Computed values

| Compound | Symmetry | System | Theory | Remark | Electron effective mass [mₑ] | experiment |
|---|---|---|---|---|---|---|
| CsRbPtC₂ | No. 156 | - | HISS+SOC | - | 0.41 | - |
| ZnMn2TiO6 | R3 | - | r2SCAN | - | 2.20 | - |
| CaSnNb₂O₈ | No. 119 | - | PBEsol | - | 0.85 | - |
| LiAcFeH6 | P3m1 | -1.5% uniaxial strain along [0001] | HSE06 | - | 0.98 | - |
| Ca₅P₈ | No. 12 | biaxially strained by -1% in the (001) plane | PBEsol | - | 0.46 | - |
| Bi2Te3 | P-3m1 | - | mBEEF | - | 0.13 | Bi2Te3 (tetradymite, R-3m): electron mass 0.58 m_e (density-of-states) |
| YF₃ | No. 59 | - | PBEsol | - | 2.48 | - |
| orthorhombic SrZrO₃ | No. 62 | under biaxial strain of +3% in the (100) plane, other dimensions fixed | PBEsol | - | 0.66 | - |
| AuAlS₂ | No. 160 | - | TASK | doubtful | 0.22 | - |
| Cu₂ZnSnO₄ | No. 2 | P1̄ configuration | r2SCAN | - | 0.49 | - |
| MgZnMo₂O₈ | No. 3 | sheared by +0.75% between the [010] and [001] axes | PBEsol | - | 1.41 | - |
| chlorothiazide (C₇H₆ClN₃O₄S₂) | No. 1 | biaxially strained by +1.5% in the (001) plane | HSE06+D3 | doubtful: two programs disagree under rVV10 | 4.76 | - |